Computed values

Zr3Fe8Zn (R3m) (no spin) was studied in OFR2, where its density of states within about 0.4 eV of the Fermi level equals 1.622 states/eV per atom. Within SOGGA, V3PtB4 (Pmmm) (+1.5% biaxial strain in the (001) plane) is found to have a density of states within about 0.2 eV of the Fermi level of 0.771 states/eV per atom. La2PbHfO6 (#146) was studied in SevenNet-0 (machine-learned potential), where its bulk modulus equals 90 GPa. ordered Ba0.5Sr0.5O (#123) was studied in rigid-ion Morse (force field), where its elastic constant C44 equals 21.49 GPa, its Poisson's ratio (Hill average) equals 0.275, its longitudinal speed of sound in a polycrystal equals 4.399 km/s, its transverse speed of sound in a polycrystal equals 2.451 km/s and its elastic Debye temperature equals 304.3 K. Mn2C (P63/mmc) was studied in revTPSS, where its formation energy equals -0.11 eV per atom. Cd4OS3 (#31) ([100] axis strained uniaxially by -3%) was studied in r2SCAN meta-GGA, where its hole mass (harmonic mean over directions) equals 0.375 m_e, its energy relative to the unstrained cell equals 3.229 meV/atom and its uniaxial stress, positive in tension equals -1.501 GPa. Within PET-MAD-S 1.6 (machine-learned potential), Nb5Au (C2/m) is found to have a lowest optical phonon at the zone centre (negative if imaginary) of 91.91 cm⁻¹. Within PBE+U, Tl2MnNiF7 (#74) is found to have a formation energy of -2.40 eV per atom. Within DFT (PBEsol), Ni2BC (#11) is found to have a volume of 7.9 Å³ per atom. Within MACE-MPA-0 (machine-learned potential), MgCuZn2O4 (#121) is found to have a bulk modulus of 113 GPa. PdPt4Ni3 (#139) was studied in r2SCAN meta-GGA, where its density of states within about 0.2 eV of the Fermi level equals 0.861 states/eV per atom, its spin polarisation near the Fermi level equals -54.45 % and its largest spin moment on one atom equals 1.033 μB. Within DFT (PBEsol), La4NiAg2Ga (#166) is found to have a density of states within about 0.2 eV of the Fermi level of 0.855 states/eV per atom. alpha-vanadium pentoxide (#59) was studied in DFT-LDA, where its electron effective mass equals 2.54 electron masses. MgCd3Zn2S6 (Cm) was studied in r2SCAN meta-GGA, where its formation energy equals -0.98 eV per atom. Within DFT (PBEsol), Cs3ReO4 (#44) is found to have a lattice constant a of 6.509 Å, a lattice constant b of 9.449 Å, a lattice constant c of 6.316 Å, a density of 5.547 g/cm³ and a mean distance to the nearest neighbour of 2.222 Å. Within r2SCAN meta-GGA, Ba2HfTaO6 (#123) (+2% (110) biaxial strain) is found to have a lattice constant a of 5.866 Å, a lattice constant c of 4.213 Å, a density of 8.368 g/cm³, a mean distance to the nearest neighbour of 2.233 Å, a shortest distance from O to its first shell of neighbours of 2.007 Å and a longest distance from O to its first shell of neighbours of 2.132 Å.